DFT results

## ferromagnetic Co(0001) slab with one Sn-for-Co substitution 1.9 Å below the surface
rev-vdW-DF2 results
remark: this method missed its lab check on pure metals
substitution energy (Sn taken from solid α-Sn, Co returned to ferromagnetic solid Co): 0.98 eV
E_segr from a like site at 4.0 Å depth to this site (negative if exothermic): 0.19 eV